First-principles data

Compound	Symmetry	Case	Functional	Remark	Result
gaseous Pb(NMe2)3	-	-	ωB97M-V//PBE0-D3(BJ)	-	ground-state spin multiplicity 2
gaseous SiBrI⁻	-	doublet, anion of: bromoiodosilylene	ωB97X-D3(BJ)	-	Si–Br distance 2.370 Å; Si–I distance 2.588 Å; ∠Br–Si–I 98 deg
shorted MIM structure with iridium-terminated IrAl(001) plates and a (001)-oriented P4mm BaTiO3 insulator	-	17 cation layers, BaO-terminated, CsCl-type IrAl strained to match the film, abrupt interfaces, single domain, layers numbered from the interface the polarization points away from	r2SCAN+rVV10	not checked against measurements; the electrode is strained by up to 6.2%	N(EF) in cation plane 1 0.085 per eV per cation; N(EF) in cation plane 2 0.20 per eV per cation; N(EF) in cation plane 3 0.0024 per eV per cation; N(EF) in cation plane 4 0.086 per eV per cation; N(EF) in cation plane 5 0.00062 per eV per cation; N(EF) in cation plane 6 0.011 per eV per cation
an isolated pair of neutral C and Pt atoms	-	lowest electronic state found, head-on collision, by centre-of-mass energy	scalar-relativistic CCSD(T)	not checked against measurements	minimum internuclear distance at a collision energy of 300 eV 0.651 Å; minimum internuclear distance at a collision energy of 1000 eV 0.4482 Å; minimum internuclear distance at a collision energy of 3000 eV 0.2987 Å
amorphous In-Ga-O with In:Ga = 3:1	-	In atom (with a share of the trapped electrons; neighbours O at 2.06, 2.13, 2.23 and 2.27 Å; nearest metal In at 2.71 Å; 2.03 Å from the defect) at an O vacancy holding one H (charge -1; as H on metal; the missing O was bonded to 2 In and 1 Ga; nearest metals In at 2.0 Å, In at 2.0 Å, In at 3.4 Å, In at 3.4 Å and In at 3.5 Å)	LAK ΔSCF on r2SCAN geometries	not checked against measurements; a learned potential made the glass; metals trap two of the electrons, and in HSE06 such forms are almost never as stable as charge +1; without the cell's charged background, about 0.2 eV higher per unit of positive charge	EB(In 3d) − ⟨EB(In 3d, defect-free film)⟩ -0.33 eV
third transition state in the aqueous cleavage of the Sn-N bond of Sn(OH)3-NHSn(OH)3 (a cluster model of the oxidised surface of a nitride of Sn) by HF2⁻	-	3 further explicit waters, etchant at 1 mol/L, a path on which the metal first binds the new group; at this point: Sn-N breaks	B3LYP-D4/C-PCM	-	Sn–N_LG distance (LG: leaving group) 3.672 Å; magnitude of the imaginary frequency ν‡ 50 1/cm
polar Pca2₁ orthorhombic Hf0.5Zr0.5O2	-	(011) thin film under +1% biaxial strain, one quasirandom Hf16Zr16O64 supercell	r2SCAN meta-GGA	not checked against measurements	lattice parameter a 5.319 Å; lattice constant b 5.053 Å; c-axis lattice parameter 5.087 Å
amorphous In-Zn-O with In:Zn = 1:2	-	Zn atom (bonded to 3 O; 3.81 Å from the defect) at an O vacancy holding one H (charge -1; as H on metal; the missing O was bonded to 1 In and 2 Zn; nearest metals Zn at 1.8 Å, Zn at 2.0 Å, In at 2.2 Å, In at 3.2 Å and Zn at 3.3 Å)	r2SCAN meta-GGA	such values missed their lab check; a learned potential made the glass; it may ionize in a larger cell; metals trap two of the electrons, and in HSE06 such forms are almost never as stable as charge +1	⁶⁷Zn quadrupolar coupling constant C_Q 50.3 MHz; electric field gradient asymmetry parameter 0.45
monoclinic ZrO2	P21/c	F on O's site, charge 0, spin 1/2, on the O site with 3 Zr at a mean 2.09 Å, about C1 symmetry, nucleus: Zr with 7 O at 2.06 to 2.25 Å, 3.41 Å from the atom with the most spin	HSE06 hybrid DFT	hardly checked against measurements for such a metal; much of the isotropic part may be the PAW potential's error; the isotropic part is numerically unsure by about 3 MHz; the orbital term is left out, and may be large; the isotropic part lacks core polarization	a_iso(⁹¹Zr) -5.92 MHz
the reaction cyclo[C(CH(CH3)2)CH(O)CHC(CH3)CHCH]* → cymene* + O* on Ru(0001)	-	cymene: p-cymene	rev-vdW-DF2	this method missed its lab check	activation energy from the adsorbed reactant 0.57 eV
non-crystalline InGaZnO4 with 6.9 surface OH groups per square nanometer	-	reaction O-[C3H9Si]* + Ru(EtCp)2 → O-Ru(EtCp)* + [C3H9Si]EtCp (Ru(EtCp)2 = bis(ethylcyclopentadienyl)ruthenium) at a full inhibitor layer of (dimethylamino)trimethylsilane (bound by SiMe3(NMe2) + H* → SiC3H9* + C2H7N; 3.4 per nm²), cell footprint 1.16 nm², gas pressure set to 10 Pa	transition-state theory on rev-vdW-DF2//r2SCAN+rVV10	not checked against measurements; crowded by its periodic images; from a constrained structure, not a true saddle; one patch of a glass that a learned potential made; the final products' energy is unknown; the slab has a lower form; with estimated vibrations	log10(r_net / s⁻¹) per site at 150 °C, competing reactions neglected -67.7; log10(r_net / s⁻¹) per site at 250 °C, competing reactions neglected -55.1; log10(r_net / s⁻¹) per site at 350 °C, competing reactions neglected -46.5
cubic diamond (carbon)	-	I on a lattice site, defect charge +1, concentration 1e20 cm⁻³, carrier-phonon scattering not included	r2SCAN + T-matrix and Boltzmann transport	this method missed its lab check on dopants that give free carriers	mean rate of pure mass-difference scattering of phonons by defects at 4 THz 7.6 ns⁻¹; mean rate of pure mass-difference scattering of phonons by defects at 6 THz 160 ns⁻¹; mean rate of pure mass-difference scattering of phonons by defects at 8 THz 820 ns⁻¹; mean rate of pure mass-difference scattering of phonons by defects at 12 THz 99 ns⁻¹; mean rate of pure mass-difference scattering of phonons by defects at 16 THz 59 ns⁻¹; mean rate of pure mass-difference scattering of phonons by defects at 24 THz 76 ns⁻¹
AgSbTe2	R-3m	r2SCAN structure	r2SCAN with spin–orbit coupling + Boltzmann transport with a constant relaxation time	the same calculation in r2SCAN missed its lab check on Hall coefficients for a constant mean free path; without dispersion, so weakly bound layers or chains may lie too far apart; the lattice has imaginary phonons at 295 K in one or more functionals; the mean Hall coefficient's sign depends on the scattering that is assumed	low-field ordinary Hall constant at 295 K for a field applied along the a direction (positive if hole-like) -22.3 ×10⁻¹⁰ m³/C; low-field ordinary Hall coefficient RH at 295 K for B ∥ c -13.7 ×10⁻¹⁰ m³/C; direction-averaged ordinary low-field Hall coefficient RH at 295 K (negative for electrons) -19.5 ×10⁻¹⁰ m³/C
amorphous In-Ga-Zn oxide (In:Ga:Zn = 3:1:1)	-	O atom (bonded to 2 In, 1 Ga and 1 Zn; 2.50 Å from the defect) at an O vacancy (charge 0; the missing O was bonded to 2 In and 2 Zn; nearest metals In at 1.7 Å, Zn at 2.1 Å, In at 2.2 Å, Zn at 2.6 Å and Ga at 3.2 Å)	LAK on r2SCAN geometries	such values missed their lab check; a learned potential made the glass	oxygen-17 quadrupolar coupling C_Q 3.92 MHz
F_i in an a-Al2O3 stack between TaN(001) electrodes with 4.8 O/nm² in excess	-	at interface 1, 2.0 Å away from the last atomic plane of the electrode, 8.0×10¹³ cm⁻²	HSE06 hybrid DFT	one site in one model; not checked against measurements	formation energy with EF at the electrode Fermi level, relative to F2 molecules -3.03 eV
amorphous Al2O3 surface with F at an areal density of 7.2 atoms/nm²	-	surface Al atom (bonded to F and 4 O, and to O of the adsorbate; 1.8 Å below the adsorbate-free surface's top heavy atom) beside intact adsorbed CoCp(CO)2, adsorbate coverage of 0.90 per nm²	HSE06 ΔSCF on r2SCAN+rVV10 geometries	its lab check passed, but had no case like this; one small patch, and a learned potential made the glass; the surface is metastable, as it has a lower form; a bond of the surface opens	Al 2p3/2 BE shift from the substrate signal 0.59 eV
gallium mononitride	-	O substitutional on N adjacent to a Zn substitutional on Ga, charge 0, atom: Ga with 3 N at 1.92 to 1.93 Å and 1 O at 1.96 Å, 2.0 Å from the defect	HSE06 ΔSCF on r2SCAN geometries	such values missed their lab check, which had only other elements	ΔEB(Ga 2p) relative to the perfect crystal 0.47 eV
isolated Pt atom on free-standing monolayer 1H-MoS2 with one ring bounded by three vacant S columns	-	-	HSE06+rVV10 on r2SCAN+rVV10 geometries	not checked against measurements; assumes that the spin changes freely; leaving the opening costs more	Eb for penetration through the sheet, from the landing site 0.82 eV
hydroxylated m-HfO2 (001) surface, bridging OH density 7.6 nm⁻², following replacement of 7.6 OH nm⁻² by Cl	-	periodic surface cell, 1.05 nm² in area	r2SCAN+rVV10	from a provisional projection	average Cl–Hf ICOHP of added Cl bonded to 2 Hf -3.32 eV; mean Cl-Hf bond order (ICOBI) for added Cl bonded to 2 Hf 0.50
the gas-phase dissociation InMe2(SMe)⁺ → InMe2⁺ + SMe	-	-	ωB97M-V//ωB97X-D3(BJ)	not checked against measurements	0 K dissociation energy 0.92 eV
polar Pca2₁ phase of ZrO2 with 6.25 cat.% In and compensating vacancies on 1.56% of O sites	-	σ = 0, Zr30In2O63 SQS (one configuration), monodomain, direction 1 = longest axis, direction 3 = +P defined from the fluorite structure	HSE06 hybrid DFT	not checked against measurements	piezo coefficient d33 -1.1 pm/V; piezo coefficient d31 -4.1 pm/V; piezo coefficient d32 -2.1 pm/V; piezo coefficient d15 -3.0 pm/V; piezo coefficient d24 7.5 pm/V; piezoelectric strain coefficient d33,f of a laterally clamped film, along c -2.90 pm/V
H/Si(100)-(2×1) (1 ML, one H per dimer atom)	-	Cl atom (bonded to Nb; Cl-Nb 2.33 Å; one of 4 alike) of intact adsorbed NbCl5, adsorbate coverage of 0.85 per nm²	r2SCAN on r2SCAN+rVV10 geometries	-	ground-state partial charge on Cl from Bader analysis -0.51 e
gaseous PdMe⁻	-	singlet, anion of: methylpalladium	ωB97X-D3(BJ)	-	Pd–C distance 2.003 Å
β-trisilicon tetranitride	P6_3/m, No. 176	Fe substitutional on Si	HSE06 hybrid DFT	this method missed its lab check	most positive thermodynamically stable charge state 0.00 e; lowest value of q among the stable charge states -2 e